Simulation summary

Formula; Symmetry; Case; Theory; Remark; Result
β-Ga₂O₃; -; Be–vacancy defect pair (BeGa–VGa); r²SCAN; "Be_Ga–v_Ga(-4) may not be converged; Be_Ga–v_Ga can rearrange into a lower defect"; transition level above valence band (-3/-4) 1.72 eV
BeGeN₂; Pna2₁, no. 33; Ge-on-Be antisite defect (GeBe); r2SCAN with HSE06 band edges; further charges may be stable; "transition level above valence band (+2/0) 3.79 eV; transition level below conduction band (+2/0) 1.24 eV"